| Crystal | Space group | System | Functional | Remark | Result |
|---|---|---|---|---|---|
| Hf3ZrO8 | P1 | - | r2SCAN+D3(BJ) | - | average ε∞ 4.620; directionally averaged long-wavelength refractive index 2.149 |
| AlNbO₄ | P2/c | +2% biaxial strain in the (100) plane | GW (G₀W₀@PBEsol) | - | calculated lowest direct bandgap 4.897 eV |
| CaO₂ | Cmcm | - | HSE06 | - | volume per atom 14.3 A^3/atom |
| TaW2Mo5 | I4/mmm | - | PBEsol | without LO-TO splitting | ω_max(Γ) 257 1/cm |
| Ru₂CoPtNi₂Al₆ | I4mm | - | SOGGA11 | - | ΔEf -0.74 eV per atom |
| AgCuIn₂Te₄ | I4̄ | - | r²SCAN | - | volume per atom 32.1 A^3/atom |
| MgCdZnS₃ | Cm | - | PBEsol | - | ΔEf -0.96 eV per atom |
| Y₃ZrN₄ | Cmmm | - | WC | - | DOS near EF (about ±0.2 eV) 0.145 states/eV per atom |